DFT results

Formula, Symmetry, Functional, Remark, Average electron effective mass [m0]
LiCu2VSeS3, #8, GGA-PBEsol, doubtful, 2.68
LiSc2O3H, #71, r²SCAN, -, 0.79
Cd5ZnSSe5, #146, GGA-PBEsol, -, 0.07
Mg2VO3, #71, GGA-PBEsol, -, 0.39